Computed values

Compound & Symmetry & Theory & Real part of the dielectric function at 633 nm & Imaginary part of the dielectric function at 633 nm \\
\hline
La2Pt3Ga2 & Cmcm & r2SCAN & 0.63 & 15 \\
Sc3RuZn2 & Cmmm & r2SCAN & 4.6 & 18 \\
HfPd7 & I4/mmm & r2SCAN & -2.8 & 28 \\
monoclinic ZnRh₂ & Cm & r2SCAN & -16 & 28 \\